formula; symmetry; functional; result
Cl5 Fe1 Tl3; I422; r²SCAN+U+rVV10 shifted to the HSE06 gap; "long-wavelength index of refraction 2.05; ion-clamped dielectric constant 4.19; n at 589 nm 2.12; optical birefringence (λ → ∞) 0.038; birefringence at a wavelength of 589 nm 0.046; Vd 20"
Cu1 Fe4 Ni1 O8; C2/m; r²SCAN+U shifted to the HSE06 gap; "long-wavelength index of refraction 2.24; ion-clamped dielectric constant 5.02; n at 589 nm 2.38; optical birefringence (λ → ∞) 0.084; birefringence at a wavelength of 589 nm 0.097; direct-transition absorption onset at α = 1 × 10⁴ cm⁻¹ 2.51 eV"
C26H36MnN2O14; P-1; r²SCAN+rVV10 shifted to the HSE06 gap; "long-wavelength index of refraction 1.66; ion-clamped dielectric constant 2.77; n at 589 nm 1.69; optical birefringence (λ → ∞) 0.306; birefringence at a wavelength of 589 nm 0.336; Vd 36"
Ac1 Bi2 Li2 Na1; P-3m1; r²SCAN shifted to the HSE06 gap + spin-orbit coupling; "long-wavelength index of refraction 3.63; ion-clamped dielectric constant 13.2; n at 589 nm 3.70; optical birefringence (λ → ∞) 0.038; birefringence at a wavelength of 589 nm 0.000; direct-transition absorption onset at α = 1 × 10⁴ cm⁻¹ 0.92 eV"
Ag1 F6 Ga1 K1; C2; r²SCAN shifted to the HSE06 gap; "long-wavelength index of refraction 1.48; ion-clamped dielectric constant 2.20; n at 589 nm 1.51; optical birefringence (λ → ∞) 0.149; birefringence at a wavelength of 589 nm 0.180; Vd 15"
Br4 I3 Nb3 Se1; P3m1; r²SCAN+rVV10 shifted to the HSE06 gap; "long-wavelength index of refraction 2.80; ion-clamped dielectric constant 7.86; n at 589 nm 3.22; optical birefringence (λ → ∞) 0.446; birefringence at a wavelength of 589 nm 0.188; direct-transition absorption onset at α = 1 × 10⁴ cm⁻¹ 1.48 eV"
C20H19N; P-1; r²SCAN+rVV10 shifted to the HSE06 gap; "long-wavelength index of refraction 1.83; ion-clamped dielectric constant 3.36; n at 589 nm 1.90; optical birefringence (λ → ∞) 0.385; birefringence at a wavelength of 589 nm 0.468; Vd 16"
CsRb4I5; R-3m; r²SCAN shifted to the HSE06 gap + spin-orbit coupling; "long-wavelength index of refraction 1.70; ion-clamped dielectric constant 2.89; n at 589 nm 1.74; optical birefringence (λ → ∞) 0.001; birefringence at a wavelength of 589 nm 0.002; Vd 26"
Ca1 Ni1 O8 S2; C2/m; r²SCAN+U shifted to the HSE06 gap; "long-wavelength index of refraction 1.65; ion-clamped dielectric constant 2.72; n at 589 nm 1.66; optical birefringence (λ → ∞) 0.028; birefringence at a wavelength of 589 nm 0.029; Vd 70"
Al1 Ga1 Se3; Cc; r²SCAN+rVV10 shifted to the HSE06 gap; "long-wavelength index of refraction 2.51; ion-clamped dielectric constant 6.32; n at 589 nm 2.70; optical birefringence (λ → ∞) 0.026; birefringence at a wavelength of 589 nm 0.071; direct-transition absorption onset at α = 1 × 10⁴ cm⁻¹ 2.67 eV"
Ag1 Ce1 F6 K1; P-3; r²SCAN shifted to the HSE06 gap; "long-wavelength index of refraction 1.80; ion-clamped dielectric constant 3.23; n at 589 nm 2.08; optical birefringence (λ → ∞) 0.050; birefringence at a wavelength of 589 nm 0.193; direct-transition absorption onset at α = 1 × 10⁴ cm⁻¹ 2.33 eV"
S3 Y1 Yb1; Cmcm; r²SCAN shifted to the HSE06 gap; "long-wavelength index of refraction 2.94; ion-clamped dielectric constant 8.62; n at 589 nm 1.78; optical birefringence (λ → ∞) 0.209; birefringence at a wavelength of 589 nm 1.031; direct-transition absorption onset at α = 1 × 10⁴ cm⁻¹ 1.70 eV"